We ran TASK on interstitial H near the interface of HfO2 on Ge(001) (1.2 Å into the Ge from interface 2, the lower (001) face of Ge against HfO2, bonded to 1 O at charge +1, bonded to 1 O at charge -1) (remark: one site in one model; a metastable level in HSE06; includes a wider rearrangement of the stack; the H stays a proton, with its electrons on the stack's own atoms; its depth differs with its charge; the same calculation in HSE06 missed its lab check) and found that its transition level above valence band of Ge (0/-1) is 0.66 eV.

We ran HSE06 on an O vacancy with added 2 H near the interface of GeO2 on Ge(001) (0.4 Å into the amorphous GeO2 from interface 1) (remark: one site in one model; one charge is only metastable; this method missed its lab check) and found that its transition level above valence band of Ge (+2/0) is -0.05 eV and its transition level above valence band of Ge (+1/0) is -0.55 eV.